DFT results

According to r2SCAN meta-GGA, LaSc3S4 in No. 221 (biaxially strained by +1.5% in the (001) plane) (remark: without LO-TO splitting) has an ω_max(Γ) of 383 cm-1.
According to r2SCAN meta-GGA, L12 Ni3Sn (biaxially strained by +3% in the (001) plane) (remark: without LO-TO splitting) has an ω_max(Γ) of 253 cm-1.
According to DFT (PBEsol), ordered Sc0.5In0.25Al0.25N in No. 65 (remark: without LO-TO splitting) has an ω_max(Γ) of 654 cm-1.
At the PET-OMAD-S (machine-learned potential) level, Ge3Sn6C in No. 160 (remark: without LO-TO splitting) shows an ω_max(Γ) of 514 cm-1.
At the DFT (PBEsol) level, MgAg2SnSe4 in No. 121 (biaxially strained by +1% in the (100) plane) (remark: without LO-TO splitting) shows an ω_max(Γ) of 274 cm-1.
At the DFT (PBEsol) level, La2CdCuSi2 in No. 187 (remark: without LO-TO splitting) shows an ω_max(Γ) of 336 cm-1.
At the DFT (PBEsol) level, La2TeH4 in R-3m (remark: without LO-TO splitting) shows an ω_max(Γ) of 1035 cm-1.
At the HSE06 hybrid DFT level, BaIn2AgZn in No. 107 (with the lattice vectors of BaMg2AgZn) (remark: without LO-TO splitting) shows an ω_max(Γ) of 133 cm-1.
At the r2SCAN meta-GGA level, ordered CuSnAs1.5Sb0.5 in No. 5 (remark: without LO-TO splitting) shows an ω_max(Γ) of 242 cm-1.
At the SevenNet-l3i5 (machine-learned potential) level, ScZrIr2 in Fm-3m (remark: without LO-TO splitting) shows an ω_max(Γ) of 194 cm-1.
At the r2SCAN meta-GGA level, cuprite (cuprous oxide) (remark: without LO-TO splitting) shows an ω_max(Γ) of 646 cm-1. In experiments on it, the highest zone-centre phonon is 79 meV (Γ4- (Γ15-) mode).
According to PET-MAD-S 1.6 (machine-learned potential), ordered Mg0.8Zn0.2Se in No. 160 (remark: without LO-TO splitting) has an ω_max(Γ) of 335 cm-1.